Simulation summary

## ordered In₀.₅Al₀.₅P₀.₇₅As₀.₂₅ (Cmm2, orthorhombic)
GFN1-xTB (tight binding) results
V/N: 23.7 Å^3/atom